Calculated properties

added boron atom in amorphous Ti37Al27C36, avg. across cells by r²SCAN (remark: not checked against measurements; a most stable site has a host atom moved to another place, and a lower one may have been missed; a learned potential made the glass) → zero-point shift in the diffusion activation energy -0.04 eV
an extra O atom in amorphous Ti42C17N41, mean over cells by r²SCAN (remark: not checked against measurements; a most stable site has a host atom moved to another place, and a lower one may have been missed; an unconverged hop may be higher; a cell of the glass isn't fully settled; the settled glass's own saddles weren't calculated, which makes the barrier unsure; a learned potential made the glass) → zero-point shift in the diffusion activation energy -0.01 eV
added sulfur atom in amorphous Ta2N, avg. across cells by r²SCAN (remark: not checked against measurements; a most stable site has a host atom moved to another place, and a lower one may have been missed; an unconverged hop may be higher; a learned potential made the glass) → zero-point shift in the diffusion activation energy 0.00 eV